DFT results

| Compound | Space group | Theory | Result |
|---|---|---|---|
| Y3AgGa3 | C2/m | r2SCAN | C46 5.1 GPa |
| ScRuIn<sub>5</sub> | P4/mmm | r2SCAN | C11 141 GPa; C12 41.4 GPa; C13 64.9 GPa; C33 121 GPa; C44 42.5 GPa; C66 29.9 GPa |